Computed values

KTlRuCl4 (space group I4mm) was studied in r²SCAN+rVV10, where its crystal density equals 4.60 g/cm3, its energy relative to the most stable decomposition products equals 149 meV per atom and its cohesive energy per atom equals 3.38 eV per atom.